With r2SCAN with spin–orbit coupling, we obtain for CB electrons in MgSrSi (Pnma, #62) (remark: The undoped crystal's own electrons and holes change the coefficient by 10 μV/K or more up to 10¹⁸ per cm³ at 300 K, up to 10¹⁹ at 600 K and up to 10²⁰ at 900 K, and the second set's often at heavier doping and lower temperature too. Those values hang on the gap, and on giving electrons and holes the same relaxation time. r2SCAN usually makes a gap too narrow. HSE06 gives these bands a gap of 0.35 eV) a thermopower at room temperature for a doping level of 1e+18 cm⁻³ of -401 μV/K, a thermopower at room temperature for a doping level of 1e+19 cm⁻³ of -222 μV/K, a thermopower at room temperature for a doping level of 1e+20 cm⁻³ of -84 μV/K and a thermopower at room temperature for a doping level of 1e+21 cm⁻³ of -53 μV/K.

With r2SCAN with spin–orbit coupling, we obtain for electrons in GaAl2As3 (Cc) a thermopower at room temperature for a doping level of 1e+18 cm⁻³ of -480 μV/K, a thermopower at room temperature for a doping level of 1e+19 cm⁻³ of -285 μV/K, a thermopower at room temperature for a doping level of 1e+20 cm⁻³ of -116 μV/K and a thermopower at room temperature for a doping level of 1e+21 cm⁻³ of -49 μV/K.

With HSE06 with spin–orbit coupling, we obtain for holes in Sr3V2O8 (R-3m) a thermopower at room temperature for a doping level of 1e+18 cm⁻³ of 747 μV/K, a thermopower at room temperature for a doping level of 1e+19 cm⁻³ of 549 μV/K, a thermopower at room temperature for a doping level of 1e+20 cm⁻³ of 352 μV/K and a thermopower at room temperature for a doping level of 1e+21 cm⁻³ of 167 μV/K.

Calculations on CB electrons in AlCu$_4$ (P2$_1$3, #198) with HSE06 with spin–orbit coupling yield a thermopower at room temperature for a doping level of 1e+18 cm⁻³ of 1 μV/K, a thermopower at room temperature for a doping level of 1e+19 cm⁻³ of 1 μV/K, a thermopower at room temperature for a doping level of 1e+20 cm⁻³ of 1 μV/K and a thermopower at room temperature for a doping level of 1e+21 cm⁻³ of 1 μV/K.

With r2SCAN with spin–orbit coupling, we obtain for CB electrons in rhenium ditelluride (ReTe$_2$) (P-1, #2) (remark: The undoped crystal's own electrons and holes change the coefficient by 10 μV/K or more up to 10¹⁹ per cm³ at 600 K and up to 10²⁰ at 900 K, and the second set's often at heavier doping and lower temperature too. Those values, of which some even have their sign reversed, hang on the gap, and on giving electrons and holes the same relaxation time. r2SCAN usually makes a gap too narrow. HSE06 gives these bands a gap of 0.81 eV) a thermopower at room temperature for a doping level of 1e+18 cm⁻³ of -587 μV/K, a thermopower at room temperature for a doping level of 1e+19 cm⁻³ of -390 μV/K, a thermopower at room temperature for a doping level of 1e+20 cm⁻³ of -203 μV/K and a thermopower at room temperature for a doping level of 1e+21 cm⁻³ of -63 μV/K.

Calculations on holes in BaCaAl4O8 (Imm2) with HSE06 with spin–orbit coupling (remark: The holes are so heavy that they may hop rather than move in bands, which the calculation assumes) yield a thermopower at room temperature for a doping level of 1e+18 cm⁻³ of 753 μV/K, a thermopower at room temperature for a doping level of 1e+19 cm⁻³ of 554 μV/K, a thermopower at room temperature for a doping level of 1e+20 cm⁻³ of 356 μV/K and a thermopower at room temperature for a doping level of 1e+21 cm⁻³ of 154 μV/K.

Calculations on holes in Ag9BS6 (P1) with HSE06 with spin–orbit coupling yield a thermopower at room temperature for a doping level of 1e+18 cm⁻³ of 596 μV/K, a thermopower at room temperature for a doping level of 1e+19 cm⁻³ of 400 μV/K, a thermopower at room temperature for a doping level of 1e+20 cm⁻³ of 218 μV/K and a thermopower at room temperature for a doping level of 1e+21 cm⁻³ of 89 μV/K.

Calculations on CB electrons in GaIn$_3$O$_6$ (Cmc2$_1$, #36) with HSE06 with spin–orbit coupling yield a thermopower at room temperature for a doping level of 1e+18 cm⁻³ of -297 μV/K, a thermopower at room temperature for a doping level of 1e+19 cm⁻³ of -123 μV/K and a thermopower at room temperature for a doping level of 1e+20 cm⁻³ of -32 μV/K.

Calculations on CB electrons in ZnMg$_5$O$_6$ (C2/m, #12) with r2SCAN with spin–orbit coupling yield a thermopower at room temperature for a doping level of 1e+18 cm⁻³ of -360 μV/K, a thermopower at room temperature for a doping level of 1e+19 cm⁻³ of -174 μV/K and a thermopower at room temperature for a doping level of 1e+20 cm⁻³ of -50 μV/K.

Calculations on hole-type charge carriers in V$_2$ZrBaO$_8$ (P-3m1, #164) with HSE06 with spin–orbit coupling yield a thermopower at room temperature for a doping level of 1e+18 cm⁻³ of 626 μV/K, a thermopower at room temperature for a doping level of 1e+19 cm⁻³ of 428 μV/K, a thermopower at room temperature for a doping level of 1e+20 cm⁻³ of 230 μV/K and a thermopower at room temperature for a doping level of 1e+21 cm⁻³ of 74 μV/K.

With r2SCAN with spin–orbit coupling, we obtain for CB electrons in C$_6$H$_8$BKN$_4$ (Cmc2$_1$, #36) a thermopower at room temperature for a doping level of 1e+18 cm⁻³ of -596 μV/K, a thermopower at room temperature for a doping level of 1e+19 cm⁻³ of -399 μV/K, a thermopower at room temperature for a doping level of 1e+20 cm⁻³ of -208 μV/K and a thermopower at room temperature for a doping level of 1e+21 cm⁻³ of -59 μV/K.

With r2SCAN with spin–orbit coupling, we obtain for hole-type charge carriers in αII-vanadium oxyphosphate a thermopower at room temperature for a doping level of 1e+18 cm⁻³ of 610 μV/K, a thermopower at room temperature for a doping level of 1e+19 cm⁻³ of 413 μV/K, a thermopower at room temperature for a doping level of 1e+20 cm⁻³ of 221 μV/K and a thermopower at room temperature for a doping level of 1e+21 cm⁻³ of 76 μV/K.

Calculations on CB electrons in GaNaGe$_2$O$_6$ clinopyroxene with HSE06 with spin–orbit coupling yield a thermopower at room temperature for a doping level of 1e+18 cm⁻³ of -356 μV/K, a thermopower at room temperature for a doping level of 1e+19 cm⁻³ of -170 μV/K and a thermopower at room temperature for a doping level of 1e+20 cm⁻³ of -48 μV/K.

Calculations on hole-type charge carriers in HZO (HfZrO$_4$) (I4$_1$md, #109) with r2SCAN with spin–orbit coupling yield a thermopower at room temperature for a doping level of 1e+18 cm⁻³ of 582 μV/K, a thermopower at room temperature for a doping level of 1e+19 cm⁻³ of 385 μV/K, a thermopower at room temperature for a doping level of 1e+20 cm⁻³ of 195 μV/K and a thermopower at room temperature for a doping level of 1e+21 cm⁻³ of 58 μV/K.

Calculations on n-type carriers in HgBeTe2 (Cm, #8) with HSE06 with spin–orbit coupling yield a thermopower at room temperature for a doping level of 1e+18 cm⁻³ of -375 μV/K, a thermopower at room temperature for a doping level of 1e+19 cm⁻³ of -233 μV/K, a thermopower at room temperature for a doping level of 1e+20 cm⁻³ of -124 μV/K and a thermopower at room temperature for a doping level of 1e+21 cm⁻³ of -37 μV/K.

With HSE06 with spin–orbit coupling, we obtain for CB electrons in copper magnesium tin sulfide (Cu$_2$MgSnS$_4$) (I-42m, #121) a thermopower at room temperature for a doping level of 1e+18 cm⁻³ of -300 μV/K, a thermopower at room temperature for a doping level of 1e+19 cm⁻³ of -126 μV/K and a thermopower at room temperature for a doping level of 1e+20 cm⁻³ of -35 μV/K.

Calculations on hole-type charge carriers in lutetium stannate (Lu$_2$Sn$_2$O$_7$) (Fd-3m, #227) with r2SCAN with spin–orbit coupling yield a thermopower at room temperature for a doping level of 1e+18 cm⁻³ of 720 μV/K, a thermopower at room temperature for a doping level of 1e+19 cm⁻³ of 522 μV/K, a thermopower at room temperature for a doping level of 1e+20 cm⁻³ of 329 μV/K and a thermopower at room temperature for a doping level of 1e+21 cm⁻³ of 158 μV/K.

With r2SCAN with spin–orbit coupling, we obtain for electrons in Ag2HgSnSeS3 (Cm) (remark: The undoped crystal's own electrons and holes change the coefficient by 10 μV/K or more up to 10¹⁸ per cm³ at 600 K and up to 10¹⁹ at 900 K, and the second set's often at heavier doping and lower temperature too. Those values hang on the gap, and on giving electrons and holes the same relaxation time. r2SCAN usually makes a gap too narrow. HSE06 gives these bands a gap of 0.83 eV) a thermopower at room temperature for a doping level of 1e+18 cm⁻³ of -173 μV/K, a thermopower at room temperature for a doping level of 1e+19 cm⁻³ of -62 μV/K and a thermopower at room temperature for a doping level of 1e+20 cm⁻³ of -24 μV/K.

With HSE06 with spin–orbit coupling, we obtain for holes in BaYAuSe3 (Cmcm) a thermopower at room temperature for a doping level of 1e+18 cm⁻³ of 410 μV/K, a thermopower at room temperature for a doping level of 1e+19 cm⁻³ of 221 μV/K, a thermopower at room temperature for a doping level of 1e+20 cm⁻³ of 86 μV/K and a thermopower at room temperature for a doping level of 1e+21 cm⁻³ of 36 μV/K.

With HSE06 with spin–orbit coupling, we obtain for holes in BaLaAgTe2Se (Cmcm) a thermopower at room temperature for a doping level of 1e+18 cm⁻³ of 458 μV/K, a thermopower at room temperature for a doping level of 1e+19 cm⁻³ of 269 μV/K, a thermopower at room temperature for a doping level of 1e+20 cm⁻³ of 120 μV/K and a thermopower at room temperature for a doping level of 1e+21 cm⁻³ of 29 μV/K.

Calculations on holes in L-SbOF (Pnma) with r2SCAN with spin–orbit coupling yield a thermopower at room temperature for a doping level of 1e+18 cm⁻³ of 543 μV/K, a thermopower at room temperature for a doping level of 1e+19 cm⁻³ of 346 μV/K, a thermopower at room temperature for a doping level of 1e+20 cm⁻³ of 159 μV/K and a thermopower at room temperature for a doping level of 1e+21 cm⁻³ of 40 μV/K.

With r2SCAN with spin–orbit coupling, we obtain for CB electrons in AlFe$_4$VSi$_2$ (R-3m, #166) (remark: The undoped crystal's own electrons and holes change the coefficient by 10 μV/K or more up to 10¹⁹ per cm³ at 600 K and up to 10²⁰ at 900 K, and the second set's often at heavier doping and lower temperature too. Those values, of which some even have their sign reversed, hang on the gap, and on giving electrons and holes the same relaxation time) a thermopower at room temperature for a doping level of 1e+18 cm⁻³ of -818 μV/K, a thermopower at room temperature for a doping level of 1e+19 cm⁻³ of -620 μV/K, a thermopower at room temperature for a doping level of 1e+20 cm⁻³ of -422 μV/K and a thermopower at room temperature for a doping level of 1e+21 cm⁻³ of -231 μV/K.

Calculations on hole-type charge carriers in PbSe$_2$O$_6$ (P2$_1$/c, #14) with HSE06 with spin–orbit coupling yield a thermopower at room temperature for a doping level of 1e+18 cm⁻³ of 610 μV/K, a thermopower at room temperature for a doping level of 1e+19 cm⁻³ of 413 μV/K, a thermopower at room temperature for a doping level of 1e+20 cm⁻³ of 220 μV/K and a thermopower at room temperature for a doping level of 1e+21 cm⁻³ of 65 μV/K.

With r2SCAN with spin–orbit coupling, we obtain for electrons in Cs2SnSe3 (C2/m) a thermopower at room temperature for a doping level of 1e+18 cm⁻³ of -582 μV/K, a thermopower at room temperature for a doping level of 1e+19 cm⁻³ of -386 μV/K, a thermopower at room temperature for a doping level of 1e+20 cm⁻³ of -204 μV/K and a thermopower at room temperature for a doping level of 1e+21 cm⁻³ of -70 μV/K.